First-principles data

mBEEF gives the Mg-Cd-Cu-Ga compound MgCdCu3Ga (P63mc, hexagonal) (remark: doubtful: it includes the strain energy of another functional's geometry) an energy of formation of -0.23 eV/atom.